Computed values

Calculations on Mg2CdZnTe4 (R3m, no. 160) with DFT (PBE) yield a volume per atom of 33.6 Å³/atom.
With DFT-LDA, we obtain for wurtzite BeTe (+0.75% uniaxial strain along [11-20]) a volume per atom of 21.5 Å³/atom.
Calculations on FePd3Pb2Sb2 (Cmc21) with DFT (PBE) yield a volume per atom of 21.1 Å³/atom.
Calculations on Ca2In2O5 (Ima2, no. 46) (-1% biaxial strain in the (001) plane) with DFT (PBE) yield a volume per atom of 14.4 Å³/atom.
Calculations on HfMo2TiO8 (Pm, no. 6) (at 8 GPa) with MACE-MPA-0 (machine-learned potential) (remark: doubtful: it relaxed to a cell whose proportions differ from the given one's by over 8%) yield a volume per atom of 11.6 Å³/atom.
Calculations on VTi3Si4 (Pmmm, no. 47) (-0.5% biaxial strain in the (001) plane) with MACE-MPA-0 (machine-learned potential) yield a volume per atom of 14.0 Å³/atom.
With DFT-LDA, we obtain for PbSnPBi (R3m, no. 160) a volume per atom of 32.1 Å³/atom.
Calculations on MnHg2S3 (I-4m2) (+1.5% biaxial strain in the (100) plane) with DFT (PBEsol) yield a volume per atom of 23.6 Å³/atom.
With DFT (PBE), we obtain for MnFeNi (P3m1) (-1.5% uniaxial strain along [0001]) a volume per atom of 10.5 Å³/atom.
With DFT (PBE), we obtain for Ho4CoGa12 (Im-3m, no. 229) a volume per atom of 18.4 Å³/atom.
With PBE+D3(BJ), we obtain for Nb3ReS4Se4 (P3m1, no. 156) a volume per atom of 19.5 Å³/atom.
With PBE+U, we obtain for Sr3Ni2WO9 (P-3m1, no. 164) a volume per atom of 12.4 Å³/atom.
With DFT (PBEsol), we obtain for Ni4N (Pm-3m) (-0.5% biaxial strain in the (110) plane) a volume per atom of 9.9 Å³/atom.
Calculations on Zn2Al2O5 (P6_3/mmc, no. 194) with DFT (PBEsol) yield a volume per atom of 10.2 Å³/atom.
With DFT (PBEsol), we obtain for SiGe (P3m1, no. 156) a volume per atom of 21.3 Å³/atom.
Calculations on PtNiGeSi (Pm) (-1.5% biaxial strain in the (001) plane) with PET-OMat-S (machine-learned potential) yield a volume per atom of 14.3 Å³/atom.